Relaxed structures from a DFT study of W on Ga's site in Ga7AlAs8 (F-43m)

They can include metastable forms and reference structures, such as a clean host or a free molecule. Learned potentials proposed many of the starting structures, and made any amorphous part.

A periodic cell (Al4As32Ga27W, charge -1, net moment 2 μB), relaxed in DD-RSH-CAM with forces of up to 0.16 eV/Å left:
64
Lattice="0 11.3396 0 -11.3396 0 0 0 0 11.3396" pbc="T T T"
Ga -2.814 2.791 0.047
Al -0.015 5.661 0.007
Ga -8.55 8.522 0.042
Al -5.678 11.326 0.007
As -1.364 1.31 1.385
As -7.085 1.416 1.412
As -9.931 4.253 1.418
As -4.255 4.256 1.407
As -7.088 7.085 1.407
As -1.417 7.09 1.414
As -4.249 9.923 1.413
As -10.013 9.973 1.408
Ga -2.836 0.007 2.835
Ga -5.671 2.837 2.832
Ga -0.025 2.806 2.811
Ga -8.504 5.666 2.832
Ga -2.836 5.674 2.829
Ga -11.33 8.5 2.84
Ga -5.668 8.504 2.827
Ga -8.524 11.333 2.818
As -9.945 1.4 4.249
As -1.413 4.255 4.246
As -7.088 9.924 4.245
As -1.418 9.921 4.249
As -4.261 1.422 4.254
As -7.092 4.247 4.258
As -9.915 7.075 4.256
As -4.26 7.081 4.261
Ga -5.669 0.005 5.665
Ga -8.521 2.817 5.663
Ga -2.834 2.832 5.665
Ga -11.335 5.672 5.667
Al -5.676 5.662 5.671
Ga -8.512 8.506 5.668
Ga -2.831 8.507 5.672
Al -0.012 11.328 5.673
As -7.081 1.42 7.078
As -1.414 1.415 7.085
As -4.257 4.249 7.082
As -9.917 4.26 7.074
As -7.088 7.083 7.08
As -1.413 7.085 7.093
As -9.933 9.921 7.089
As -4.254 9.925 7.09
Ga -2.831 0.001 8.521
Ga -5.663 2.824 8.512
Ga -0.01 2.866 8.489
Ga -8.513 5.676 8.509
Ga -2.836 5.66 8.508
Ga -5.68 8.505 8.51
Ga -0.013 8.512 8.532
Ga -8.478 11.325 8.486
As -9.844 1.494 9.837
As -4.26 1.404 9.943
As -1.431 4.246 9.939
As -7.077 4.262 9.91
As -9.936 7.074 9.938
As -4.271 7.068 9.907
As -7.096 9.91 9.939
As -1.426 9.931 9.981
W -11.265 0.051 11.217
Ga -8.487 2.86 11.337
Ga -5.673 5.668 11.333
Ga -2.855 8.485 11.325

A periodic cell (Al4As32Ga27W, charge -1), relaxed in DD-RSH-CAM with forces of up to 0.11 eV/Å left:
64
Lattice="0 11.3396 0 -11.3396 0 0 0 0 11.3396" pbc="T T T"
Ga -2.836 2.815 0.012
Al -0.012 5.659 0.007
Ga -8.525 8.504 0.013
Al -5.681 11.328 0.007
As -7.087 1.412 1.416
As -1.391 1.377 1.386
As -9.929 4.252 1.415
As -4.254 4.259 1.408
As -7.081 7.084 1.407
As -1.417 7.086 1.413
As -9.964 9.947 1.387
As -4.256 9.922 1.413
Ga -2.836 0.012 2.832
Ga -5.672 2.837 2.825
Ga -0.013 2.815 2.83
Ga -8.504 5.666 2.824
Ga -2.836 5.675 2.832
Ga -11.328 8.503 2.834
Ga -5.667 8.503 2.832
Ga -8.524 11.327 2.829
As -1.411 4.258 4.247
As -7.082 9.929 4.248
As -9.938 1.401 4.264
As -4.256 1.427 4.252
As -7.087 4.253 4.255
As -9.912 7.083 4.253
As -4.262 7.079 4.26
As -1.417 9.922 4.254
Ga -5.669 0.003 5.663
Ga -8.514 2.826 5.661
Ga -2.829 2.837 5.667
Ga -11.336 5.67 5.663
Al -5.675 5.664 5.67
Ga -8.504 8.512 5.668
Ga -2.836 8.504 5.667
Al -0.011 11.329 5.678
As -7.082 1.422 7.079
As -1.421 1.413 7.082
As -9.916 4.258 7.079
As -4.258 4.255 7.081
As -7.084 7.083 7.08
As -1.411 7.084 7.078
As -9.928 9.918 7.083
As -4.254 9.929 7.078
Ga -8.5 0.003 8.497
Ga -11.336 2.841 8.496
Ga -5.661 2.826 8.509
Ga -8.514 5.681 8.509
Ga -2.827 5.665 8.501
Ga -5.674 8.513 8.501
Ga -0.015 8.505 8.52
Ga -2.835 11.327 8.52
As -9.919 1.421 9.915
As -4.267 1.399 9.935
As -7.084 4.257 9.909
As -1.419 4.251 9.926
As -9.941 7.074 9.937
As -4.259 7.081 9.906
As -7.088 9.92 9.927
As -1.394 9.946 9.96
W -11.325 0.01 11.318
Ga -8.5 2.84 11.331
Ga -5.67 5.669 11.33
Ga -2.84 8.501 11.322

A periodic cell (Al4As32Ga27W, net moment 3 μB), relaxed in DD-RSH-CAM:
64
Lattice="0 11.3396 0 -11.3396 0 0 0 0 11.3396" pbc="T T T"
Ga -8.479 2.861 -0.001
Al -0.012 5.662 0.007
Ga -2.858 8.482 0.004
Al -5.677 11.329 0.007
As -7.087 1.413 1.41
As -1.427 1.363 1.423
As -4.252 4.248 1.413
As -9.927 4.253 1.409
As -7.092 7.088 1.413
As -1.418 7.082 1.415
As -9.976 9.913 1.423
As -4.257 9.921 1.414
Ga -8.516 0.003 2.826
Ga -11.337 2.824 2.826
Ga -5.673 2.831 2.833
Ga -8.509 5.667 2.833
Ga -2.837 5.669 2.833
Ga -5.671 8.503 2.833
Ga -0.008 8.48 2.855
Ga -2.86 11.331 2.855
As -1.417 4.247 4.248
As -7.093 9.923 4.248
As -9.939 1.402 4.259
As -4.267 1.42 4.262
As -7.086 4.254 4.251
As -9.92 7.073 4.262
As -4.263 7.077 4.259
As -1.419 9.921 4.253
Ga -5.673 0.004 5.669
Ga -8.51 2.83 5.659
Ga -2.838 2.83 5.668
Ga -11.336 5.667 5.669
Al -5.677 5.663 5.672
Ga -8.51 8.502 5.668
Ga -2.837 8.502 5.667
Al -0.012 11.328 5.672
As -7.077 1.427 7.074
As -1.414 1.414 7.082
As -9.913 4.263 7.074
As -4.255 4.254 7.082
As -7.086 7.084 7.081
As -1.417 7.088 7.089
As -9.926 9.927 7.082
As -4.252 9.922 7.089
Ga -2.83 0.003 8.511
Ga -5.663 2.83 8.506
Ga -0.004 2.862 8.474
Ga -8.51 5.677 8.506
Ga -2.838 5.667 8.505
Ga -11.336 8.51 8.511
Ga -5.673 8.502 8.505
Ga -8.478 11.336 8.474
As -9.855 1.484 9.849
As -4.262 1.401 9.934
As -7.079 4.262 9.909
As -1.414 4.253 9.922
As -9.939 7.077 9.934
As -4.266 7.074 9.917
As -7.087 9.926 9.922
As -1.426 9.914 9.971
W -11.287 0.052 11.284
Ga -2.83 2.824 11.332
Ga -5.673 5.667 11.332
Ga -8.516 8.51 11.332
